Calculated properties

| Crystal | Symmetry | Functional | Remark | Energy of mixing from HfTa3O8 and HfTa3Se8 in the Pmmm structure [meV/atom] |
|---|---|---|---|---|
| HfTa3Se3O5 | Pmm2 | DFT (PBE) | doubtful: it includes the strain energy of another functional's geometry | 95.88 |
| HfTa3Se7O | Pmm2 | r2SCAN meta-GGA | doubtful: it includes the strain energy of another functional's geometry | 58.17 |